Crystal & Case & Functional & Remark & Result \\
\hline
the aqueous cleavage of the Si-O bond of Si((CH2)3NH2)(OH)2-OSiH3 (a cluster model of a low-k film or a silane's monolayer) by HF with H3O⁺ & 3 further explicit waters, etchant at 1 mol/L, its parts already together, associative path & LC-ωPBE-D3(BJ)/SMD//B3LYP-D4 & this method missed its lab check & ΔG(separated reactants → reactant complex) at 25 °C -41.8 kJ mol⁻¹; first transition-state free energy referenced to the reactants at infinite separation (silicon–fluorine bond formation, 25 °C) 4.3 kJ mol⁻¹; free energy of intermediate 1 (adduct) at 25 °C with respect to the separated reactants -5.6 kJ mol⁻¹; relative free energy at 25 °C of the adduct formed as the second intermediate, with the sum of the isolated reactants set to zero -18.7 kJ mol⁻¹; G(TS3, Si-O breaking) − ΣG(isolated reactants) at 25 °C -11.8 kJ mol⁻¹; ΔG(separated reactants → product complex) at 25 °C -42.1 kJ mol⁻¹ \\
the aqueous cleavage of the Ge-O bond of GeH2(GeH3)-OH (a cluster model of germanium) by H3PO4 & 3 further explicit waters, etchant at 1 mol/L, associative path & PBE0-D3(BJ)/SMD//B3LYP-D4 & this method missed its lab check & ΔG(separated reactants → reactant complex) at 25 °C 13.8 kJ mol⁻¹; Gibbs free energy of the first transition state (Ge-O bond formation and H transfer) relative to the separated reactants at 25 °C 46.3 kJ mol⁻¹; free energy of the adduct intermediate relative to the isolated reactants at 25 °C 13.0 kJ mol⁻¹; ΔG(separated reactants → product complex) at 25 °C -5.6 kJ mol⁻¹ \\
reaction in water in which peracetic acid oxidizes the Si–Si bond of Si(SiH3)(OH)2–SiH3 (a molecular model of silicon) & 1 M etchant, +3 explicit H2O, multi-step oxidation & r2SCAN-D4/SMD//B3LYP-D4 & this method missed its lab check & ΔG(separated reactants → reactant complex) at 25 °C 7.4 kJ mol⁻¹; free energy of activation from the separated reactants to the first transition state at 25 °C (Si–O bond formation with 3 hydrogen transfers) 56.8 kJ mol⁻¹; free energy of the adduct intermediate relative to the isolated reactants at 25 °C 39.7 kJ mol⁻¹; Gibbs energy of the second transition state relative to the separated reactants (2 Si-O bonds form, Si-Si breaks and O-O breaks, 25 °C) 35.2 kJ/mol; ΔG(separated reactants → product complex) at 25 °C -524.0 kJ mol⁻¹ \\
cleavage of the Si–C bond in SiF3-CH3, a molecular model of low-k organosilicate glass, by aqueous H3PO4 & associative attack at 1 molar etchant, with 3 more water molecules included explicitly & PBE0-D3(BJ)/SMD//B3LYP-D4 & this method missed its lab check & ΔG(separated reactants → reactant complex) at 25 °C 32.8 kJ mol⁻¹; first transition-state free energy referenced to the reactants at infinite separation (silicon–oxygen bond formation, 25 °C) 44.3 kJ mol⁻¹; free energy of the adduct intermediate relative to the isolated reactants at 25 °C 39.7 kJ mol⁻¹; Gibbs energy of the second transition state relative to the separated reactants (Si-O forms, Si-C breaks and H transfer, 25 °C) 154.4 kJ/mol; ΔG(separated reactants → product complex) at 25 °C -37.2 kJ mol⁻¹ \\